Simulation summary

Boltzmann equation in r2SCAN gives orthorhombic Cs₂CuNbTe₄ (Fddd, orthorhombic) a wave-like tunneling fraction of the lattice thermal conductivity at 300 K from the Boltzmann transport equation with r2SCAN of 19.73 %, a lattice thermal conductivity anisotropy ratio κ_max/κ_min at 300 K (BTE, r2SCAN) of 4.04, a lowest principal lattice thermal conductivity at 300 K from the phonon Boltzmann equation with r2SCAN force constants of 0.20 W/m-K, a r2SCAN BTE mode-averaged phonon linewidth normalized by frequency at 300 K of 5.89 % and a Tr(κ_L)/3 (r2SCAN, T = 300 K) of 0.44 W/m-K.
time-dependent r2SCAN gives monoclinic CrS₄SnTl (Pm, monoclinic) an energy loss at the strongest EEL peak by time-dependent density functional theory of 18.7 eV.